* YMnPdSi2 (space group I-4m2), (100) surface, 4.0 Å film: optB88-vdW net magnetization 0.72 μB per atom